{"formula": "rhombohedral potassium azide (KN₃)", "sg": "R3̄m", "xc": "GGA-PBEsol", "CBM effective mass [m₀]": 1.09}
{"formula": "monoclinic yttrium sesquiselenide (Y₂Se₃)", "sg": "C2/m", "xc": "GGA-PBEsol", "remark": "doubtful", "CBM effective mass [m₀]": 0.35}
{"formula": "trigonal Sc₂H₂IBr₃", "sg": "P3m1", "xc": "r2SCAN+D3(BJ)", "CBM effective mass [m₀]": 1.75}
{"formula": "monoclinic Cs₂HfCl₂I₄", "sg": "C2/m", "xc": "HSE", "remark": "doubtful", "CBM effective mass [m₀]": 1.52}
{"formula": "Ag2ThBr6", "sg": "P-31m", "xc": "r2SCAN+D3(BJ)", "remark": "doubtful", "CBM effective mass [m₀]": 0.42}
{"formula": "orthorhombic Ca₃Sn₂O₇", "sg": "Cmmm", "xc": "AM05", "CBM effective mass [m₀]": 0.29}
{"formula": "RbNaTeBr4Cl2", "sg": "C2", "xc": "DFT-LDA", "CBM effective mass [m₀]": 0.90}
{"formula": "BaSrAuBi", "sg": "F-43m", "xc": "HSE", "CBM effective mass [m₀]": 0.14}
{"formula": "trigonal SrAl₂Ge₂O₈", "sg": "P3̄", "xc": "AK13", "CBM effective mass [m₀]": 0.66}
{"formula": "Cd2HgZn3S6", "sg": "P3m1", "xc": "DFT-LDA", "CBM effective mass [m₀]": 0.09}
{"formula": "Sr2SCl2", "sg": "R-3m", "xc": "r2SCAN+D4", "CBM effective mass [m₀]": 0.72}
{"formula": "rhombohedral Cu₃NbSe₃Te", "sg": "R3m", "xc": "MGGAC", "CBM effective mass [m₀]": 1.11}
{"formula": "tetragonal HfV₂WO₁₀", "sg": "P4", "xc": "mBEEF", "remark": "doubtful", "CBM effective mass [m₀]": 1.06}
{"formula": "ZrTiPdPtSi2", "sg": "I212121", "xc": "r²SCAN", "remark": "doubtful", "CBM effective mass [m₀]": 1.23}
{"formula": "tetragonal AgCd₂AlS₄", "sg": "I4̄2m", "xc": "vdW-DF3-opt1", "CBM effective mass [m₀]": 0.16}
{"formula": "tetragonal Rb₂K₂OBr₂", "sg": "I4/mmm", "xc": "vdW-DF2", "CBM effective mass [m₀]": 0.34}